B3LYP-D4/C-PCM gives the second transition state in the aqueous cleavage of the In-O bond of In(OH)2(H2O)-OSn(OH)3 (a cluster model of an oxide of In, Ga, Zn or Sn, such as IGZO or ITO) by F⁻ (3 further explicit waters, etchant at 1 mol/L, a path on which the metal first binds the new group; at this point: In-O breaks) an In–O(leaving group) distance of 3.016 Å and an imaginary-mode frequency ν$_{i}$ (magnitude) of 62 cm-1.